DFT results

When wurtzite CdTe is calculated with PBEsol, the elastic constant C44 is 11.79 GPa, the Poisson's ratio (Hill average) is 0.352, the longitudinal speed of sound in a polycrystal is 3.218 km/s, the transverse speed of sound in a polycrystal is 1.539 km/s and the elastic Debye temperature is 158.7 K. As measured, CdTe (F-43m) has a Debye temperature of 162 K. As measured, CdTe (zincblende, F-43m) has a Poisson's ratio of 0.41, a longitudinal speed of sound of 3.4 km/s (300 K) and a transverse speed of sound of 1.7 km/s (300 K). When Ga2SnBi2 (space group I4/mmm) is calculated with MS-PBEl (remark: doubtful: it includes the strain energy of another functional's geometry), the energy of formation is 0.1 eV/atom. When Hf2HgN (space group P63/mmc) is calculated with OFR2, the computed band gap is 0.0 eV. We ran PET-OMat-S (machine-learned potential) on HfZrFe7 (space group #8) (1 + 1 superlattice) and found that its elastic Debye temperature is 328.4 K. When BaSrPb4 (space group P2/m) (1 + 1 superlattice) is calculated with r2SCAN, the mean distance from Ba to its 6 nearest neighbours is 3.502 Å and the mean distance from Sr to its 6 nearest neighbours is 3.421 Å. When Ca6SiGeO2 (space group #123) (1 + 1 superlattice) is calculated with HSE03, the volume is 21 Å³/atom. We ran vdW-DF-cx on PtSe2 (space group #166) and found that its computed band gap is 0.3 eV. When PtSe2 (1T, P-3m1) is measured, the band gap is 0.62 eV (film, bilayer, scanning tunneling spectroscopy). When TaPd2Ni (space group #139) is calculated with PBEsol, the reflectance at 589 nm is 57.32 %, the refractive index at 589 nm is 4.963, the extinction coefficient at 589 nm is 3.310, the refractive index at 193 nm is 1.299 and the extinction coefficient at 193 nm is 2.373. When Sc4Mn4Si3Ge (space group #6) is calculated with BEEF-vdW, the net moment is 0.8 μB/atom. We ran r2SCAN on MoRh2Al3 (space group #123) and found that its spin polarisation near the Fermi level is 21.45 % and its largest spin moment on one atom is 0.495 μB. When Nb4Co4InGa (space group P4/m) (1 + 1 superlattice) is calculated with MACE-MPA-0 (machine-learned potential), the bulk modulus is 187 GPa. We ran r2SCAN on Ca3MgN (space group #221) and found that its energy of formation is -0.5 eV/atom. We ran SOGGA11 on Pd2AlSn (space group #26) (1 + 1 superlattice) and found that its density of states within about 0.4 eV of the Fermi level is 0.270 states/eV per atom. We ran PBEsol on MgIrRuCoC (space group #25) (4 + 4 superlattice) and found that its density of states within about 0.4 eV of the Fermi level is 0.824 states/eV per atom. When Ir3PtCo2 (space group P3m1) is calculated with PBEsol, the density is 18.56 g/cm³, the mean distance to the nearest neighbour is 2.560 Å, the lattice constant a is 2.680 Å, the lattice constant c is 12.80 Å and the mean distance from Co to its 12 nearest neighbours is 2.590 Å. We ran r2SCAN on GaInO2 (space group #166) and found that its energy of formation is -1.4 eV/atom. When Sn2Ge2SeSTe2 (space group #6) is calculated with rev-vdW-DF2, the volume is 27 Å³/atom. When RuBC (space group Pmm2) (1 + 1 superlattice) is calculated with rVV10, the density of states within about 0.4 eV of the Fermi level is 0.729 states/eV per atom. When Sc4CuAuZnAl (space group #166) (2 + 2 superlattice) is calculated with MACE-MPA-0 (machine-learned potential), the elastic constant C44 is 36.05 GPa, the Poisson's ratio (Hill average) is 0.275, the longitudinal speed of sound in a polycrystal is 4.695 km/s, the transverse speed of sound in a polycrystal is 2.614 km/s and the elastic Debye temperature is 325.5 K. We ran HSE06 on Ag2AlGaS4 (space group #156) (3 + 3 superlattice) and found that its hole mass (harmonic mean over directions) is 0.668 m_e. When Ag2ZnGeTe4 (space group #82) is calculated with PBEsol, the volume is 30 Å³/atom. We ran PBEsol on a sheet of HfSSe (two layers, turned 180°, Se over S) and found that its ionization energy is 5.9 eV. When Ta4MoWFe2 (space group #123) (1 + 1 superlattice) is calculated with HSE06, the net moment is 0.3 μB/atom. When Sc4CoZnAl2 (space group #166) is calculated with SevenNet-0 (machine-learned potential), the energy of formation is -0.4 eV/atom.